DFT results

crystal  case  theory  remark  result
the reaction SiHCH3* → CH3* + SiH* on Si-terminated ZrSi2(021) (axes c < a < b)  -  rev-vdW-DF2  not checked against measurements  reaction energy (each species adsorbed separately) -0.39 eV
a-SiO2 (4.1 OH/nm²)  reaction [C2H3O2]* + MoF6 → F* + [C2H3O2]MoF5 at a full inhibitor layer of acetic acid (bound by AcOH + OH* → C2H3O2* + H2O; 3.4 per nm²), less one molecule per cell,, 1.45 nm² supercell  HSE06-D3(BJ)//r²SCAN+rVV10  not checked against measurements; one patch of a glass that a learned potential made; the slab has a lower form  reaction energy (from the separated reactants to the adsorbed products) -0.95 eV; reaction energy (from the separated reactants to the separated products) -0.02 eV
loss of fluorine from Al(N(CH3)2)3F* to form Al(N(CH3)2)3* and F* on aluminum-terminated Al3Ta(110)  -  rev-vdW-DF2  this method puts whole depositions too far uphill  reaction energy (each species adsorbed separately) -0.11 eV
surface reaction SiH4_ads → SiH3_ads + H_ads on single-crystal Mo(111)  -  rev-vdW-DF2  not checked against measurements  reaction energy (each species adsorbed separately) -1.81 eV
reaction Al(hfac)* → Al* + hfac* on Rh(111)  hfac: hexafluoroacetylacetonate  rev-vdW-DF2  this method puts whole depositions too far uphill  reaction energy (each species adsorbed separately) 1.20 eV
CHC* → C2* + H* on Al/Ni-terminated NiAl(110)  -  r²SCAN+rVV10//rev-vdW-DF2  not checked against measurements  reaction energy (each species adsorbed separately) 0.23 eV
surface reaction NH_ads + O_ads → OH_ads + N_ads on Cu(111)  -  optB88-vdW//rev-vdW-DF2  not checked against measurements  reaction energy (each species adsorbed separately) 0.69 eV
the reaction NH3* → NH2* + H* on Ru(10-11)  -  rev-vdW-DF2  not checked against measurements  reaction energy (each species adsorbed separately) -0.46 eV
amorphous HfO2 with 6.7 OH/nm², functionalized by O-H* + MoO2Cl2 → O-MoO2Cl* + HCl  reaction MoO2Cl* + H2 → MoHO2* + HCl, 1.19 nm² supercell  HSE06-D3(BJ)//r²SCAN+rVV10  not checked against measurements; one patch of a glass that a learned potential made; the gaseous product is hardly bound there  reaction energy (from the separated reactants to the adsorbed products) 1.21 eV
reaction Al(CH3)(Cp)* → Al(CH3)* + (Cp)* on Al/Co-terminated CoAl(110)  -  optB88-vdW//rev-vdW-DF2  this method puts whole depositions too far uphill  reaction energy (each species adsorbed separately) 0.10 eV
cyclo[CH2CH2CH2CH2CH2CH2]* → cyclo[CH2CH2CH2CH2CH2CH]* + H* on Si-terminated tetragonal MoSi2(112)  -  optB88-vdW//rev-vdW-DF2  not checked against measurements  reaction energy (each species adsorbed separately) -0.74 eV
the reaction Ta(Cp)* → Ta* + (Cp)* on Si-terminated TaSi2(10-12)  -  RPBE//rev-vdW-DF2  this method puts whole depositions too far uphill  reaction energy (each species adsorbed separately) 2.67 eV